Compound	Symmetry	Theory	Unscreened Drude ħω_p [eV]	Lowest unscreened intraband plasma energy over electric-field directions [eV]	Position of the lowest plasmon resonance [eV]	Solar absorptance of an opaque sample [%]	Visible light transmittance of a 10 nm film [%]	Width of the hyperbolic region [eV]
Ba2La4Sb3N2	I4/mmm	r2SCAN+rVV10	1.71	0.39	10.70	68	51	0.15